Computed values

[r2SCAN] LaPd4As2 [Cmmm]: ε″ (interband, 3 eV) = 11, ε″ (interband, 5 eV) = 7.0
[r2SCAN] Sc3Co2In [No. 123]: ε″ (interband, 3 eV) = 17, ε″ (interband, 5 eV) = 8.9
[r2SCAN] Mg8CuAg2 [C2/m]: ε″ (interband, 0.5 eV) = 99, ε″ (interband, 0.75 eV) = 56, ε″ (interband, 1 eV) = 29, ε″ (interband, 1.25 eV) = 25, ε″ (interband, 1.5 eV) = 36, ε″ (interband, 2 eV) = 16
[r2SCAN] Nb3Mn2Fe [No. 123]: ε″ (interband, 3 eV) = 26, ε″ (interband, 5 eV) = 16
[r2SCAN] Zr6PdZn [No. 200]: ε″ (interband, 3 eV) = 10, ε″ (interband, 5 eV) = 7.6
[r2SCAN] ScNiRuAl [F-43m]: ε″ (interband, 3 eV) = 13, ε″ (interband, 5 eV) = 16
[r2SCAN] Pd3Ag [No. 65]: ε″ (interband, 0.5 eV) = 61, ε″ (interband, 0.75 eV) = 40, ε″ (interband, 1 eV) = 30, ε″ (interband, 1.25 eV) = 25, ε″ (interband, 1.5 eV) = 21, ε″ (interband, 2 eV) = 16
[r2SCAN] Ni2TiGe [No. 194]: ε″ (interband, 3 eV) = 24, ε″ (interband, 5 eV) = 9.2
[r2SCAN] NiRhZn4 [C2/m]: ε″ (interband, 3 eV) = 11, ε″ (interband, 5 eV) = 8.0
[r2SCAN] Ba2MoN3 [No. 64]: ε″ (interband, 3 eV) = 4.7, ε″ (interband, 5 eV) = 5.3
[r2SCAN] Li3Pd4Ga2 [No. 164]: ε″ (interband, 3 eV) = 7.1, ε″ (interband, 5 eV) = 3.7
[r2SCAN] Y3Mg3Rh2Zn [No. 189]: ε″ (interband, 3 eV) = 11, ε″ (interband, 5 eV) = 4.2
[r2SCAN] CaPd2SiAs [No. 107]: ε″ (interband, 3 eV) = 10, ε″ (interband, 5 eV) = 5.8
[r2SCAN] Zr3IrZn2 [P-3m1]: ε″ (interband, 0.5 eV) = 49, ε″ (interband, 0.75 eV) = 55, ε″ (interband, 1 eV) = 42, ε″ (interband, 1.25 eV) = 32, ε″ (interband, 1.5 eV) = 28, ε″ (interband, 2 eV) = 21
[r2SCAN+U] In2CrF4 [No. 139]: ε″ (interband, 0.5 eV) = 0.93, ε″ (interband, 0.75 eV) = 1.2, ε″ (interband, 1 eV) = 1.6, ε″ (interband, 1.25 eV) = 1.0, ε″ (interband, 1.5 eV) = 1.0, ε″ (interband, 2 eV) = 0.77
[r2SCAN] Mg2Rh3Sb [No. 164]: ε″ (interband, 0.5 eV) = 29, ε″ (interband, 0.75 eV) = 34, ε″ (interband, 1 eV) = 29, ε″ (interband, 1.25 eV) = 21, ε″ (interband, 1.5 eV) = 19, ε″ (interband, 2 eV) = 18
[r2SCAN] AgTi4S8 [No. 166]: ε″ (interband, 3 eV) = 4.6, ε″ (interband, 5 eV) = 8.2
[r2SCAN] Mo5Rh6Pd [Immm]: ε″ (interband, 0.5 eV) = 142, ε″ (interband, 0.75 eV) = 99, ε″ (interband, 1 eV) = 84, ε″ (interband, 1.25 eV) = 71, ε″ (interband, 1.5 eV) = 64, ε″ (interband, 2 eV) = 43
[r2SCAN] MgIrAgZn [No. 216]: ε″ (interband, 3 eV) = 7.5, ε″ (interband, 5 eV) = 4.1
[r2SCAN] MoCr4Ru [No. 216]: ε″ (interband, 3 eV) = 25, ε″ (interband, 5 eV) = 12
[r2SCAN+rVV10] La2AgBi [No. 123]: ε″ (interband, 0.5 eV) = 37, ε″ (interband, 0.75 eV) = 38, ε″ (interband, 1 eV) = 34, ε″ (interband, 1.25 eV) = 23, ε″ (interband, 1.5 eV) = 16, ε″ (interband, 2 eV) = 13
[r2SCAN] Rh5In2As [No. 55]: ε″ (interband, 3 eV) = 11, ε″ (interband, 5 eV) = 7.9
[r2SCAN+rVV10] CH5S [No. 9]: ε″ (interband, 3 eV) = 0.30, ε″ (interband, 5 eV) = 0.33
[r2SCAN] RhBi [No. 62]: ε″ (interband, 3 eV) = 17, ε″ (interband, 5 eV) = 10